MgBe3H4F4 (space group #5) was studied in PET-MAD-S 1.6 (machine-learned potential), where its Hill shear modulus equals 10.92 GPa, its E_VRH equals 23.28 GPa, its maximum zone-centre phonon frequency ω_max of the modelled cell equals 2044 cm^-1, its Hill-averaged Poisson ratio equals 0.066, its polycrystalline longitudinal sound velocity equals 3.960 km/s and its polycrystalline transverse sound velocity equals 2.699 km/s.

Cs3In2I5 (space group #12) was studied in PET-MAD-S 1.6 (machine-learned potential), where its Hill shear modulus equals 4.35 GPa, its E_VRH equals 11.38 GPa, its Hill-averaged Poisson ratio equals 0.310, its polycrystalline longitudinal sound velocity equals 1.956 km/s, its polycrystalline transverse sound velocity equals 1.027 km/s and its Debye temperature derived from elastic moduli equals 92.26 K.

Na2SrPbI6 (space group R3) was studied in PET-OMat-S (machine-learned potential), where its Hill shear modulus equals 5.58 GPa, its E_VRH equals 14.80 GPa, its elastic constant C11 equals 20.67 GPa, its elastic constant C12 equals 10.20 GPa, its elastic constant C13 equals 11.47 GPa and its elastic constant C33 equals 20.98 GPa.

Y3TiO (space group #221) was studied in SevenNet-l3i5 (machine-learned potential), where its Hill shear modulus equals 30.26 GPa, its E_VRH equals 82.52 GPa, its elastic constant C11 equals 144.2 GPa, its elastic constant C12 equals 79.12 GPa, its elastic constant C44 equals 28.83 GPa and its Hill-averaged Poisson ratio equals 0.364.

Ti4PdAg3 (space group #123) was studied in MACE-MPA-0 (machine-learned potential), where its Hill shear modulus equals 37.13 GPa, its E_VRH equals 101.2 GPa, its elastic constant C11 equals 156.8 GPa, its elastic constant C12 equals 93.48 GPa, its elastic constant C13 equals 110.9 GPa and its elastic constant C33 equals 172.2 GPa.

Zn5Cu3 (space group #123) was studied in PET-OMAD-S (machine-learned potential) (remark: doubtful: it relaxed to a cell whose proportions differ from the given one's by over 8%), where its Hill shear modulus equals 49.27 GPa, its E_VRH equals 129.1 GPa, its elastic constant C11 equals 165.8 GPa, its elastic constant C12 equals 83.65 GPa, its elastic constant C13 equals 97.99 GPa and its elastic constant C33 equals 130.4 GPa.

Within SevenNet-0 (machine-learned potential), Ca2Pd (space group #139) is found to have a Hill shear modulus of 13.06 GPa, an E_VRH of 33.73 GPa, an elastic constant C11 of 55.59 GPa, an elastic constant C12 of 21.26 GPa, an elastic constant C13 of 15.99 GPa and an elastic constant C33 of 34.02 GPa.

Within PET-OMat-S (machine-learned potential), TbCuP2 (space group I-4m2) is found to have a Hill shear modulus of 62.08 GPa, an E_VRH of 154.1 GPa, an elastic constant C11 of 183.3 GPa, an elastic constant C12 of 72.18 GPa, an elastic constant C13 of 53.06 GPa and an elastic constant C33 of 173.1 GPa.

La2H2ClI3 (space group #156) was studied in PET-OMat-S+D3(BJ) (machine-learned potential), where its Hill shear modulus equals 16.92 GPa, its E_VRH equals 41.81 GPa, its elastic constant C11 equals 76.84 GPa, its elastic constant C12 equals 20.59 GPa, its elastic constant C13 equals 7.67 GPa and its elastic constant C33 equals 34.30 GPa.

Ga2AlAsSe2S (space group Cm) was studied in PET-OMAD-S (machine-learned potential), where its Hill shear modulus equals 22.71 GPa, its E_VRH equals 56.19 GPa, its maximum zone-centre phonon frequency ω_max of the modelled cell equals 484.6 cm^-1, its E_mix (ref. Ga2AlAsSe3 and Ga2AlAsS3, both Cm) equals -6.495 meV atom⁻¹, its Hill-averaged Poisson ratio equals 0.237 and its polycrystalline longitudinal sound velocity equals 3.900 km/s.

Within EAM (force field), CoAg2Cu (space group P4/mmm) is found to have a Hill shear modulus of 43.17 GPa, an E_VRH of 117.0 GPa, an elastic constant C11 of 206.4 GPa, an elastic constant C12 of 81.14 GPa, an elastic constant C13 of 120.3 GPa and an elastic constant C33 of 158.3 GPa.

Sr2KTl3O4 (space group Cm) was studied in MACE-MPA-0+D3(BJ) (machine-learned potential), where its Hill shear modulus equals 14.27 GPa, its E_VRH equals 37.66 GPa, its maximum zone-centre phonon frequency ω_max of the modelled cell equals 392.0 cm^-1, its E_mix (ref. SrTl2O2 and SrK2O2, both R-3m) equals -75.33 meV atom⁻¹, its Hill-averaged Poisson ratio equals 0.320 and its polycrystalline longitudinal sound velocity equals 2.769 km/s.

Within WC, distrontium germanide (Sr2Ge) (space group #225) is found to have a Hill shear modulus of 17.65 GPa, an E_VRH of 44.17 GPa, an elastic constant C11 of 65.50 GPa, an elastic constant C12 of 11.63 GPa and an elastic constant C44 of 13.21 GPa.

Mo2WB6 (space group #166) was studied in PET-MAD-S 1.6 (machine-learned potential), where its Hill shear modulus equals 93.45 GPa, its E_VRH equals 239.4 GPa, its Hill-averaged Poisson ratio equals 0.281, its polycrystalline longitudinal sound velocity equals 5.768 km/s, its polycrystalline transverse sound velocity equals 3.184 km/s and its Debye temperature derived from elastic moduli equals 511.3 K.

Within PET-OMat-S+D3(BJ) (machine-learned potential), La3H3I2ClBr3 (space group #8) is found to have a Hill shear modulus of 14.76 GPa, an E_VRH of 36.67 GPa and a Hill-averaged Poisson ratio of 0.242.

Sr2CdAsSb (space group #36) was studied in PET-OMat-S (machine-learned potential), where its Hill shear modulus equals 21.43 GPa, its E_VRH equals 53.51 GPa, its Hill-averaged Poisson ratio equals 0.248, its polycrystalline longitudinal sound velocity equals 3.574 km/s, its polycrystalline transverse sound velocity equals 2.068 km/s and its Debye temperature derived from elastic moduli equals 215.0 K.